Calculated properties

amorphous 1:4:1 indium-gallium-zinc oxide, O atom (bonded to 3 Ga; 2.95 Å from the defect) at an O vacancy holding one H (charge -1; as H on metal; the missing O was bonded to 1 In, 1 Ga and 1 Zn; nearest metals Zn at 2.2 Å, Ga at 2.2 Å, In at 2.5 Å, Ga at 2.8 Å and Zn at 3.1 Å); LAK on r2SCAN geometries (remark: such values missed their lab check; a learned potential made the glass; it may ionize in a larger cell; metals trap two of the electrons, and in HSE06 such forms are almost never as stable as charge +1; the sign means little, as η is near 1); electric quadrupole coupling constant C_Q of the O-17 nucleus 3.62 MHz
non-crystalline Ga-Zn oxide of metal composition Ga:Zn = 1:1, O atom (bonded to 1 Ga and 3 Zn; 3.70 Å from the defect) at interstitial H (charge +1; as a hydroxyl; nearest metals Ga at 2.3 Å, Zn at 2.4 Å, Zn at 2.5 Å, Ga at 2.7 Å and Ga at 2.8 Å); LAK on r2SCAN geometries (remark: such values missed their lab check; a learned potential made the glass); electric quadrupole coupling constant C_Q of the O-17 nucleus 1.08 MHz
amorphous 2:3:1 indium-gallium-zinc oxide, O atom (bonded to 1 In and 2 Ga at 1.80 to 2.19 Å), defect-free, quenched sample 4; r2SCAN with semicore states (remark: such values missed their lab check; a learned potential made the glass); electric quadrupole coupling constant C_Q of the O-17 nucleus 5.61 MHz
amorphous In-Ga-Zn oxide (In:Ga:Zn = 10:1:1), O atom (bonded to 4 In at 2.17 to 2.23 Å), defect-free, quenched sample 7; r2SCAN with semicore states (remark: such values missed their lab check; a learned potential made the glass); electric quadrupole coupling constant C_Q of the O-17 nucleus 2.44 MHz
non-crystalline Ga-Zn oxide of metal composition Ga:Zn = 1:2, O atom (bonded to 1 Ga and 3 Zn; 2.94 Å from the defect) at interstitial H (charge -1; as H on metal; nearest metals Zn at 1.6 Å, Zn at 1.7 Å, Zn at 2.9 Å, Zn at 3.1 Å and Ga at 3.2 Å); r2SCAN (remark: such values missed their lab check; a learned potential made the glass; usually not the lowest form at this charge); electric quadrupole coupling constant C_Q of the O-17 nucleus 3.00 MHz; quadrupolar asymmetry parameter ηQ 0.30
amorphous In-Ga-Zn oxide (In:Ga:Zn = 4:1:1), O atom (bonded to 3 In and 1 Zn; 3.55 Å from the defect) at an O vacancy (charge +2; the missing O was bonded to 2 In and 1 Ga; nearest metals In at 2.0 Å, Ga at 2.1 Å, In at 2.7 Å, Zn at 3.1 Å and Ga at 3.1 Å); HSE06 on r2SCAN geometries (remark: such values missed their lab check; a learned potential made the glass); electric quadrupole coupling constant C_Q of the O-17 nucleus -3.14 MHz
amorphous 3:1:1 indium-gallium-zinc oxide, O atom (bonded to 4 In at 2.09 to 2.29 Å), defect-free, quenched sample 8; r2SCAN with semicore states (remark: such values missed their lab check; a learned potential made the glass); electric quadrupole coupling constant C_Q of the O-17 nucleus 3.10 MHz
non-crystalline In-Zn oxide of metal composition In:Zn = 1:2, O atom (bonded to 2 In and 2 Zn; 3.96 Å from the defect) at an O vacancy holding one H (charge +1; as H on metal; the missing O was bonded to 5 Zn; nearest metals Zn at 1.9 Å, Zn at 2.0 Å, Zn at 2.1 Å, Zn at 2.4 Å and Zn at 2.5 Å); HSE06 on r2SCAN geometries (remark: such values missed their lab check; a learned potential made the glass); electric quadrupole coupling constant C_Q of the O-17 nucleus 3.27 MHz